Computed values

We ran GW (G0W0@PBE) on WSeTe [P63mc] and found that its calculated minimum direct band gap is 1.634 eV. We ran HSE03 on trigonal Sc$_{2}$InN$_{3}$ [P-3m1, no. 164] and found that its calculated minimum direct band gap is 2.482 eV. When orthorhombic HfZrO$_{4}$ (HZO) [Pmmn, no. 59] ((001) in-plane biaxial strain of +0.75%) is calculated with PBE0@PBE, the calculated minimum direct band gap is 6.938 eV. We ran HSE06@PBE on monoclinic SnGeSi$_{2}$O$_{8}$ [Pm, no. 6] ((100) in-plane biaxial strain of -1.5%) and found that its calculated minimum direct band gap is 4.537 eV. When cubic BaSrZr$_{2}$O$_{6}$ [Fm-3m, no. 225] is calculated with DFT-r2SCAN, the calculated minimum direct band gap is 3.749 eV. When fluorite-type barium chloride (+1% [001] uniaxial strain) is calculated with GW (G0W0@PBE), the calculated minimum direct band gap is 7.938 eV. We ran GFN1-xTB (tight binding) on a sheet of SnPt3S2Se6 (-0.8% uniaxial strain along a shortest lattice vector) and found that its calculated minimum direct band gap is 1.374 eV. When trigonal MgZnTe$_{2}$ [P3m1, no. 156] is calculated with DFT-PBE, the calculated minimum direct band gap is 1.468 eV. We ran DFT-PBEsol on NaAlAsI [Fmmm] (+1% biaxial strain in the (010) plane, other dimensions held) and found that its calculated minimum direct band gap is 1.229 eV. We ran rSCAN on rhombohedral Ga$_{7}$Te$_{10}$ [R32, no. 155] (external pressure of 6 GPa) and found that its calculated minimum direct band gap is 1.069 eV. We ran HSE06@PBE on tetragonal AsF$_{5}$ (arsenic pentafluoride) [I4/m, no. 87] (external pressure of 2 GPa) and found that its calculated minimum direct band gap is 6.235 eV. We ran rSCAN on delafossite copper aluminum oxide [R-3m, no. 166] and found that its calculated minimum direct band gap is 2.936 eV.